{"compound": "aqueous oxidation of the Si-Si bond of SiH3-SiH3 (a cluster model of silicon) by HO2⁻", "system": "explicit solvation by 3 extra waters, 1 molar etchant, oxidation in more than one elementary step", "method": "LC-ωPBE-D3(BJ)/SMD//B3LYP-D4", "remark": "this method missed its lab check; the change with temperature is unreliable", "per-bond log10 TST rate (rate in s⁻¹) for 1 M etchant at T = 80 °C": 0.8}
{"compound": "oxidation of the Ge–Si bond in the SiGe cluster model Ge(SiH3)(OH)2-SiH3 by ClO⁻ in water", "system": "explicit solvation by 3 extra waters, 1 molar etchant, oxidation in more than one elementary step", "method": "PBE0-D3(BJ)/SMD//B3LYP-D4", "remark": "this method missed its lab check; the change with temperature is unreliable; ωB97M-V's barriers for Ge and SiGe are far above those from measured etch rates", "per-bond log10 TST rate (rate in s⁻¹) for 1 M etchant at T = 80 °C": 5.6}